{"formula": "MoGeO₂", "sg": "R3̄m", "case": "-2% uniaxial strain along [11-20]", "xc": "r2SCAN", "remark": "doubtful", "density of states within about 0.2 eV of the Fermi energy [states/eV per atom]": 0.327}
{"formula": "LuPtGe3", "sg": "I4mm", "case": "on the lattice of LaPtGe3", "xc": "HSE06", "density of states within about 0.2 eV of the Fermi energy [states/eV per atom]": 0.239}
{"formula": "Sr₂CdAu", "sg": "Amm2", "xc": "MS-B86bl", "density of states within about 0.2 eV of the Fermi energy [states/eV per atom]": 0.694, "average Fermi velocity [10⁵ m/s]": 4.338}
{"formula": "Hf₃TiCN₃", "sg": "P4mm", "xc": "BEEF-vdW", "density of states within about 0.2 eV of the Fermi energy [states/eV per atom]": 0.326}
{"formula": "TaPd₆Al", "sg": "P4/mmm", "xc": "PBEsol", "density of states within about 0.2 eV of the Fermi energy [states/eV per atom]": 0.127, "arithmetic mean of the Voigt and Reuss shear moduli [GPa]": 100.1, "Young's modulus (Voigt–Reuss–Hill average) [GPa]": 259.5, "stiffness matrix element C11 [GPa]": 314.5, "stiffness matrix element C12 [GPa]": 163.1, "stiffness matrix element C13 [GPa]": 161.7}
{"formula": "SnVAsO₆", "sg": "P312", "xc": "r2SCAN", "remark": "not the ground state", "density of states within about 0.2 eV of the Fermi energy [states/eV per atom]": 0.204, "spin polarization near the Fermi level [%]": 94.77, "maximum local spin moment [μB]": 1.542}
{"formula": "LuTiAl₆", "sg": "P4/mmm", "xc": "HSE06", "density of states within about 0.2 eV of the Fermi energy [states/eV per atom]": 0.285}
{"formula": "B₂Al₃P₃Sb₂", "sg": "R3m", "xc": "HSE06", "density of states within about 0.2 eV of the Fermi energy [states/eV per atom]": 0.063}
{"formula": "full-Heusler VRu₂Ga", "xc": "PBEsol", "density of states within about 0.2 eV of the Fermi energy [states/eV per atom]": 0.211, "average Fermi velocity [10⁵ m/s]": 4.091}
{"formula": "Ru₃NiSi₂", "sg": "P4̄m2", "xc": "r2SCAN", "density of states within about 0.2 eV of the Fermi energy [states/eV per atom]": 0.974, "unscreened plasma energy averaged over polarisation directions [eV]": 5.705, "in-plane Drude plasma frequency [eV]": 5.865, "c-axis Drude plasma frequency [eV]": 5.372, "⟨ρλ⟩ (orientational average) [10⁻¹⁶ Ω m²]": 7.058, "resistivity–mean free path product in the basal plane [10⁻¹⁶ Ω m²]": 7.055}
{"formula": "Ta₂S₅", "sg": "Cmmm", "xc": "r2SCAN", "density of states within about 0.2 eV of the Fermi energy [states/eV per atom]": 0.503}
{"formula": "ZrWV₂", "sg": "Fm3̄m", "xc": "PBEsol", "density of states within about 0.2 eV of the Fermi energy [states/eV per atom]": 1.636, "average Fermi velocity [10⁵ m/s]": 3.890, "arithmetic mean of the Voigt and Reuss shear moduli [GPa]": 36.18, "Young's modulus (Voigt–Reuss–Hill average) [GPa]": 102.0, "stiffness matrix element C11 [GPa]": 276.5, "stiffness matrix element C12 [GPa]": 142.0}